NbTaLi<sub>2</sub>O<sub>6</sub> (C2/m) | r2SCAN meta-GGA (remark: doubtful: it includes the strain energy of another functional's geometry) | formation energy per atom: -2.77 eV/atom